First-principles data

Within DFT (r2SCAN), a Ga atom (bonded to 4 O; 3.62 Å from the defect) at interstitial H (charge -1; as H on metal; nearest metals Zn at 1.7 Å, Ga at 1.7 Å, Zn at 2.7 Å, Zn at 3.0 Å and Zn at 3.1 Å) in non-crystalline Ga-Zn oxide of metal composition Ga:Zn = 1:2 (remark: such values missed their lab check; a learned potential made the glass; usually not the lowest form at this charge) is found to have a C_Q (e²qQ/h) of ⁷¹Ga of 14.4 MHz and an asymmetry parameter of the nuclear quadrupole interaction of 0.67. A Zn atom (bonded to 4 O; 3.26 Å from the defect) at an O vacancy (charge +2; the missing O was bonded to 1 In, 1 Ga and 2 Zn; nearest metals Zn at 1.5 Å, Ga at 2.3 Å, In at 2.4 Å, Ga at 3.2 Å and Zn at 3.3 Å) in amorphous InGaZnO4 with a low mass density of 5.53 g cm⁻³ was studied in HSE06 on r²SCAN geometries (remark: such values missed their lab check; a learned potential made the glass; the sign means little, as η is near 1), where its ⁶⁷Zn quadrupole coupling C_Q (eQV_zz/h) equals 17.3 MHz. Within PBE0-D3(BJ)/SMD//B3LYP-D4, the aqueous cleavage of the Si-Si bond of SiH(NH2)2-SiH3 (a cluster model of silicon-rich nitride) by F⁻ (plus 3 explicit H2O, etchant conc. 1 M, proceeding associatively) (remark: this method missed its lab check) is found to have a product-complex free energy at 25 °C, referenced to the free reactants of -58.7 kJ mol⁻¹. Within r²SCAN-D4//ωB97X-D3(BJ), the gas-phase protolysis SnCl2 + CH3CH(CH3)OH → Sn(CH3CH(CH3)O)Cl + HCl is found to have a ΔH of reaction at 298 K of 46.7 kJ mol⁻¹.